DFT-PBEsol gives Ta2O5 (Pmm2) (-1% biaxial strain in the (001) plane) a calculated band gap of 1.8 eV. In experiments on Ta2O5 (phase not stated), the band gap is 4.0 eV (n-type).